Simulation summary

## reaction Ru(MeCp)2* + O* → Ru(cyclo[C(CH2)CHCHCHCH])(MeCp)* + OH* on Ru(0001) precovered with 7.5 O per nm², surface cell area 1.59 nm²
rev-vdW-DF2 results
remark: this method missed its lab check on clean surfaces' barriers; the clean surface's cell may differ in width
transition-state destabilization relative to the clean surface, both energies referenced to the gas (positive = less stable): 0.81 eV